Compound; Space group; Case; Method; Remark; Result
oxygen vacancy close to the interface between amorphous SiO2 and (010) β-Ga2O3; -; 1.5 Å into the amorphous SiO2 from interface 1, at a site bonded to 2 Si; hybrid DFT (HSE06); "one site in one model; this method missed its lab check"; Fermi contact coupling of 29Si at the atom carrying the most spin, charge state +1 -1066.3 MHz
Al(N(CH3)2)2 adsorbed on Al-terminated D023-ZrAl3(110); -; -; rev-vdW-DF2; -; "net atoms-in-molecules (AIM) charge of the adsorbate -0.74 e; adsorption-induced work function change at a coverage of one adsorbate per 1.47 nm² -0.81 eV; highest harmonic vibrational frequency of the adsorbate 2981 cm^-1"
one S atom on free-standing monolayer 1H-WSe2 with two Se vacancies, one in each face and as close as they can be; -; -; r²SCAN+rVV10; barely checked against measurements; "adsorption energy at the most favorable site (isolated-atom reference, positive if exothermic) 5.96 eV; change in adsorption energy from the pristine sheet to the deepest site, negative if more strongly bound -4.34 eV"
amorphous GaZnO_x (Ga/Zn = 2/1); -; "Ga atom (bonded to 4 O; 3.52 Å from the defect) at an O vacancy (charge 0; the missing O was bonded to 2 Ga and 2 Zn; nearest metals Zn at 1.6 Å, Zn at 1.6 Å, Ga at 1.9 Å, Ga at 2.5 Å and Ga at 3.5 Å)"; LAK on r²SCAN geometries; "such values missed their lab check; a learned potential made the glass; the sign means little, as η is near 1"; NQCC C_Q for Ga-71 11.8 MHz
pristine β-Ga2O3(010); -; "C atom (in C4H10Ga; bonded to 3 H and C; 2.4 Å above the adsorbate-free surface's top heavy atom) of reacted GaEt3 (split into C4H10Ga (on O) and C2H5 (on Ga)), coverage 0.73 per nm²"; r²SCAN+rVV10; "the surface is metastable, as it has a lower form; other products may be lower"; "d(C–H) 1.09 Å; bond length d(C-C) 1.53 Å"
TaF4 adsorbed on Al-terminated Al3Ta(110) precovered with 2.9 C2H5 per nm²; -; 1.4 nm² cell; r²SCAN+rVV10//rev-vdW-DF2; the same calculation in rev-vdW-DF2 missed its lab check on clean surfaces; "E_ad (negative = bound) -3.40 eV; ΔE_ads relative to the clean surface (positive = weaker adsorption) -0.09 eV"
hydroxylated α-Al2O3(0001), with 15.3 bridging OH per nm²; -; "band of the symmetric Si-Cl stretch of Cl bonded to Si (mixed with the motion of the slab's own bonds; skeletal bend at Al bonded to six O; one mode per cell) at the reacting site after the step O-H* + Si(nPr)Cl3 → O-Si(nPr)Cl2* + HCl, 1.4 nm² cell"; r²SCAN+rVV10; "not checked against measurements; the product may have lower forms; less sure, as it couples to atoms that were held"; IR intensity per cell from the dynamic dipole normal to the surface 1.6 km/mol
amorphous multicomponent oxide with In, Ga and Zn cations in a mole ratio of 2:1:3; -; "Zn atom (bonded to 3 O and 1 H; to 4 O without the defect; 1.80 Å from the defect) at an O vacancy holding one H (charge -1; as H on metal; the missing O was bonded to 2 In and 2 Zn; nearest metals Zn at 1.8 Å, Zn at 1.9 Å, In at 2.4 Å, In at 3.1 Å and Zn at 3.5 Å)"; DFT (r2SCAN); "not checked against measurements; a learned potential made the glass; the structure isn't a minimum in HSE06; it may ionize in a larger cell; metals trap two of the electrons, and in HSE06 such forms are almost never as stable as charge +1; without the cell's charged background, about 0.2 eV higher per unit of positive charge; with the core hole its sign may differ"; "initial-state ΔBE(Zn 1s) vs. the Zn mean in the defect-free film 0.64 eV; Zn 1s binding energy shift in the initial-state approximation, relative to the same atom without the defect 0.77 eV"
amorphous InGaO_x (In/Ga = 1/1); -; "O atom (bonded to 1 In and 2 Ga; 3.19 Å from the defect) at an O vacancy holding two H (charge +2; as one H on metal and a hydroxyl; the missing O was bonded to 2 In and 2 Ga; nearest metals Ga at 2.0 Å, In at 2.3 Å, Ga at 2.3 Å, In at 3.0 Å and In at 3.3 Å)"; DFT (r2SCAN); "such values missed their lab check; a learned potential made the glass"; "C_Q(¹⁷O) 5.90 MHz; asymmetry parameter of the nuclear quadrupole interaction 0.64"
Rh; Fm-3m; randomly placed Ge atoms on Rh sites, 2.9 per 100 lattice sites, atoms at rest, averaged over directions; PBEsol + Kubo-Greenwood; -; "residual (zero-temperature) resistivity 10.3 μΩ cm; residual resistivity per unit defect concentration 3.6 μΩ cm per % of sites"
ferroelectric orthorhombic HfO2; -; La-for-Hf substitution, charge 0, spin 1/2, about C1 symmetry; DD-PBE0 on HSE06 geometries; "a lower, rearranged state exists; the electron may be partly the host's own"; "summed spin population Σρ(Hf) -0.02 electrons; summed spin population Σρ(La) 0.03 electrons; summed spin population Σρ(O) 0.99 electrons"
adsorbate-free Ta(110); -; C atom (bonded to 3 H and C) of intact adsorbed EtSH, coverage 0.81 per nm²; PBEsol ΔSCF on r²SCAN+rVV10 geometries; "its lab check passed, but had no case like this; at best metastable, as a reacted form is lower; a charge-transfer final state, so the main line may lie higher"; BE(C 1s) relative to the Fermi edge with single-line experimental calibration 285.14 eV
hexagonal wurtzite-phase CdS, space group P6₃mc (No. 186), with I on 6.25% of the S sites (1.2×10^21 cm^-3); -; periodic array of neutral dopants, at the undoped r2SCAN+rVV10 lattice, no spin-orbit coupling; DFT (r2SCAN); not checked against measurements; ε_F − ε_c 1.318 eV
amorphous ZrO2 film on amorphous Al2O3; -; "O vacancy (charge -1; spin moment 1 μB; 1.9 Å into the amorphous ZrO2 from the interface; nearest its centre are Zr at 2.1 Å, Zr at 2.2 Å and O at 2.3 Å) in a stack"; PBEsol on HSE06 geometries; "atoms' shifts narrowly missed their lab check; one small model of the interface"; "change in initial-state O 1s binding energy caused by the defect at one atom 2.8 Å from its centre 0.21 eV; change in initial-state O 1s binding energy caused by the defect at one atom 2.9 Å from its centre -0.17 eV; defect-induced initial-state O 1s binding-energy shift averaged over 2 atoms 3.1 Å from the defect center -0.11 eV; change in initial-state O 1s binding energy caused by the defect at one atom 3.2 Å from its centre -0.23 eV; change in initial-state O 1s binding energy caused by the defect at one atom 3.4 Å from its centre -0.39 eV; change in initial-state Zr 3d binding energy caused by the defect at one atom 3.4 Å from its centre -0.36 eV"
short-circuited capacitor of tetragonal P4mm BaTiO3 (001) between a SrO-terminated SrRuO3(001) bottom electrode and an Au(001) top electrode; -; 17 cation planes thick, ending in TiO2, cubic perovskite SrRuO3 and fcc Au strained to fit the film, abrupt single-domain model, polarized away from the top interface, reached by spontaneous reversal from the opposite polarity, planes counted from the interface that the polarization points away from; r²SCAN+rVV10; not checked against measurements; "cation–anion polar displacement along the film normal in cation plane 1 0.13 Å; cation–anion polar displacement along the film normal in cation plane 2 0.08 Å; cation–anion polar displacement along the film normal in cation plane 3 0.15 Å; cation–anion polar displacement along the film normal in cation plane 4 0.11 Å; cation–anion polar displacement along the film normal in cation plane 5 0.14 Å; cation–anion polar displacement along the film normal in cation plane 6 0.12 Å"
gaseous HfCp2(NH2); -; name: amidobis(cyclopentadienyl)hafnium; binary-encounter-Bethe (BEB) theory on G0W0 levels//ωB97X-D3(BJ); not checked against measurements; "total EI cross section (8 eV) 0.963 Å²; total EI cross section (10 eV) 2.45 Å²; total EI cross section (12 eV) 4.61 Å²; total EI cross section (15 eV) 8.57 Å²; total EI cross section (20 eV) 15.5 Å²; total EI cross section (30 eV) 25.2 Å²"
reaction 2 AlH3(N(CH3)3)(g) + WO2Cl2(g) → W(s) + 2 AlCl(g) + 4/3 N(CH3)3(g) + 2 CO(g) + 6 H2(g) + 1/3 N2(g); -; -; ωB97M-V with measured sublimation enthalpies; this method missed its lab check; enthalpy of reaction at 298 K 3.83 eV
amorphous multicomponent oxide with In, Ga and Zn cations in a mole ratio of 5:1:6; -; O atom (bonded to 4 In at 2.16 to 2.24 Å), defect-free, quenched sample 6; r²SCAN with semicore states; "such values missed their lab check; a learned potential made the glass"; C_Q(¹⁷O) -1.51 MHz
amorphous GaZnO_x (Ga/Zn = 1/5); -; "O atom (of a hydroxyl; neighbours Zn at 1.94 Å (which has 4 O), Zn at 2.08 Å (4 O), Zn at 2.12 Å (4 O); H at 0.967 Å; 0.97 Å from the defect) at interstitial H (charge +1; as a hydroxyl; nearest metals Zn at 2.4 Å, Zn at 2.6 Å, Zn at 2.6 Å, Zn at 2.6 Å and Zn at 2.7 Å), 1 eV broadening, energy scale calibrated to ZnO's measured peak"; r²SCAN with half a core hole; "such values missed their lab check; a learned potential made the glass"; "E_onset (O K-edge, σ = 0.25 Mb) 533.76 eV; absorption-weighted mean photon energy ⟨E⟩ at the O K edge from 528 to 548 eV 540.21 eV; O K-edge XANES peak energy (peak 1 of 2) 538.1 eV; hν at the 2nd of 2 O K-edge absorption maxima 545.0 eV"
reaction Cu(acac)2(g) + 4 AlCl3(g) → Cu(s) + 4 AlCl(g) + 3 C2H2(g) + 4 CO(g) + 8 HCl(g); -; acac: acetylacetonate; r²SCAN+rVV10//rev-vdW-DF2; this method missed its lab check, putting depositions too far uphill; "ZPE-uncorrected reaction energy (electronic energies only) 29.50 eV; ΔG at 200 °C with each gas at 1 bar 18.10 eV; ΔG at 300 °C with each gas at 1 bar 16.03 eV; ΔG at 400 °C with each gas at 1 bar 13.97 eV"
reaction Mo(CH2CHCH2)Cp(CO)2* → Mo(CH2CHCH2)(CO)2* + (Cp)* on Mo(111); -; -; r²SCAN+rVV10//rev-vdW-DF2; "the same calculation in rev-vdW-DF2 missed its lab check; the barrier may be far too high, as the path may not begin at the reactant's lowest pose; only an estimate, as no saddle converged"; "transition-state energy relative to the adsorbed reactant 1.45 eV; transition-state energy referenced to the vapour-phase reactant -4.05 eV"
amorphous multicomponent oxide with In, Ga and Zn cations in a mole ratio of 1:1:2; -; "O atom (bonded to 3 In and 1 Ga; 3.69 Å from the defect) at interstitial H (charge -1; as H on metal; nearest metals Ga at 1.7 Å, Zn at 2.2 Å, In at 2.2 Å, Zn at 2.8 Å and In at 3.1 Å)"; HSE06 on r²SCAN geometries; "such values missed their lab check; a learned potential made the glass; usually not the lowest form at this charge"; C_Q(¹⁷O) 1.85 MHz
(0001) GaN capped with Al2O3; -; "N atom (bonded to 3 Ga at 1.84 to 1.85 Å; 2.1 Å from the defect's centre; 6.1 Å into the GaN from the interface at the N face (000-1) of GaN) at a Ga vacancy (charge -3; 6.1 Å into the GaN from the interface at the Ga face (0001) of GaN) in a stack"; PBEsol ΔSCF on HSE06 geometries; "atoms' shifts narrowly missed their lab check; one small model of the interface; the glass has partly ordered"; "N 1s XPS chemical shift relative to the average binding energy inside defect-free GaN -2.25 eV; initial-state component of the N 1s binding-energy shift, referenced to the average peak position inside the pristine GaN -2.31 eV; total N 1s BE shift minus its initial-state part (ref. mean line inside defect-free GaN) 0.06 eV"
amorphous multicomponent oxide with In, Ga and Zn cations in a mole ratio of 1:3:6; -; "Zn atom (bonded to 4 O; to 5 O without the defect; 2.58 Å from the defect) at an O vacancy holding one H (charge +1; as H on metal; the missing O was bonded to 1 Ga and 3 Zn; nearest metals Ga at 1.7 Å, Zn at 2.0 Å, Zn at 2.1 Å, Zn at 2.6 Å and Zn at 3.4 Å)"; DFT (r2SCAN); "not checked against measurements; a learned potential made the glass; without the cell's charged background, about 0.2 eV higher per unit of positive charge; with the core hole its sign may differ"; "initial-state ΔBE(Zn 1s) vs. the Zn mean in the defect-free film 0.14 eV; Zn 1s binding energy shift in the initial-state approximation, relative to the same atom without the defect 0.25 eV"
P6_3mc GaN with a substitutional Hf_Ga concentration of 6.1×10²⁰ cm⁻³ (1.39% of Ga sites); -; periodic array of neutral dopants, at the undoped r2SCAN lattice; DFT (r2SCAN); the same calculation in HSE06 missed its lab check; change in the electron optical mass on including SOC (rigid bands of the undoped host filled with as many electrons) 0.0 %
cubic Y2O3; -; Hf-for-Y substitution complexed with a N-for-O substitution, charge -1, spin 1/2, on the Y site with 6 O at a mean 2.28 Å, about C1 symmetry, nucleus: Y with 6 O at 2.24 to 2.36 Å, 3.8 Å from the atom with the most spin; hybrid DFT (HSE06); -; "spin density integrated over the atom's Voronoi cell 0.144 electrons; s contribution to the site's PAW-sphere spin magnetisation 0.007 electrons; local p-channel spin population (PAW-sphere projection) 0.024 electrons; atomic d spin population ρ_d (PAW sphere) 0.065 electrons; f-projected spin magnetization within the atom's PAW sphere 0.004 electrons"
monoclinic ZrO2; P21/c; La on Zr's site next to interstitial H, charge +1, spin 1/2, about C1 symmetry, nucleus: H with 1 O at 0.98 Å, 1 Zr at 2.34 Å and 1 La at 2.86 Å, part of the defect, 3.98 Å from the atom with the most spin; hybrid DFT (HSE06); a lower, rearranged state exists; "¹H principal hyperfine coupling constant (smallest in magnitude) -0.78 MHz; intermediate-magnitude principal value of the ¹H hyperfine tensor -0.98 MHz; ¹H A-tensor principal component of greatest magnitude 1.71 MHz"
gaseous SiMe3(NHtBu); -; name: (tert-butylamino)trimethylsilane; G0W0@ωB97X-D3(BJ)//ωB97X-D3(BJ); -; "IE of occupied level 7, numbered from the top with degenerate levels merged 13.9 eV; IE of occupied level 8, numbered from the top with degenerate levels merged 14.3 eV; IE of occupied level 9, numbered from the top with degenerate levels merged 14.9 eV; IE of occupied level 10, numbered from the top with degenerate levels merged 15.3 eV; IE of occupied level 11, numbered from the top with degenerate levels merged 16.0 eV; IE of occupied level 12, numbered from the top with degenerate levels merged 16.5 eV"
a-In2O3; -; "O atom (bonded to 3 In; 3.02 Å from the defect) at interstitial H (charge -1; as a hydroxyl; nearest metals In at 2.7 Å, In at 2.8 Å, In at 2.9 Å, In at 3.2 Å and In at 3.7 Å)"; DFT (r2SCAN); "not checked against measurements; a learned potential made the glass; metals trap two of the electrons, and in HSE06 such forms are almost never as stable as charge +1; without the cell's charged background, about 0.2 eV higher per unit of positive charge; with the core hole its sign may differ"; "initial-state ΔBE(O 1s) vs. the O mean in the defect-free film -0.55 eV; O 1s binding energy shift in the initial-state approximation, relative to the same atom without the defect -0.17 eV"
reaction Ir(cod)(Cp)* → Ir(cyclo[CCHCHCHCH])(cod)* + H* on Ir(211) precovered with 7.7 O per nm²; -; 1.82 nm² cell, cod: 1,5-cyclooctadiene; harmonic transition-state theory on RPBE//rev-vdW-DF2; "the barrier may be too low, as DFT didn't follow the whole path; may be too fast, as any rise to the separated fragments isn't counted"; "log10 of the forward rate constant in s⁻¹ at 200 °C 4.0; log10 of the forward rate constant in s⁻¹ at 300 °C 5.5; log10 of the forward rate constant in s⁻¹ at 400 °C 6.5"
the reaction Sc(acac)3* → Sc(CH3C(O)CHC(CH2)O)(acac)2* + H* on Sc/Si-terminated ScSi(010) (axes c < a < b); -; acac: acetylacetonate; RPBE//rev-vdW-DF2; -; "transition-state energy relative to the adsorbed reactant 0.88 eV; transition-state energy referenced to the vapour-phase reactant -1.32 eV"
N vacancy decorated with 2 F atoms in the interfacial region of Si3N4 on the polar faces of Al0.25Ga0.75N; -; 1.4 Å into the Al0.25Ga0.75N from interface 1, the metal face, (0001), of Al0.25Ga0.75N against Si3N4; DFT (r2SCAN); "one site in one model; the same calculation in HSE06 missed its lab check"; energy of the +1/-1 transition level relative to the valence-band edge of Al0.25Ga0.75N 2.52 eV